According to DFT-LDA, B4As3P (P-43m) has a VRH Poisson's ratio of 0.151, an empirical Vickers hardness estimate of 21.32 GPa, an isotropic aggregate VP of 8.413 km/s, a vt (polycrystal) of 5.392 km/s and a Debye temperature from elastic constants of 754.3 K.

According to r2SCAN meta-GGA, SnSr3Se (Pm-3m) has a VRH Poisson's ratio of 0.225, an isotropic aggregate VP of 3.900 km/s, a vt (polycrystal) of 2.324 km/s and a Debye temperature from elastic constants of 226.0 K.

According to r2SCAN meta-GGA, MgMo5S8 (F-43m) has a VRH Poisson's ratio of 0.357, an isotropic aggregate VP of 6.183 km/s, a vt (polycrystal) of 2.918 km/s and a Debye temperature from elastic constants of 369.6 K.

At the GGA-PBEsol level, BiAuAs (P2_13) shows a VRH Poisson's ratio of 0.378, an isotropic aggregate VP of 3.265 km/s, a vt (polycrystal) of 1.445 km/s and a Debye temperature from elastic constants of 169.6 K.